Simulation summary

Compound & Symmetry & Method & Largest atom-resolved magnetic moment [μB] & Magnetic polarization J [T] \\
\hline
MnFe2S4 & I-4 & DFT (r2SCAN) & 4.12 & 0.39 \\
Ba24CuSb7(BO3)8 & P-3m1 & HSEsol & 0.07 & 0.00 \\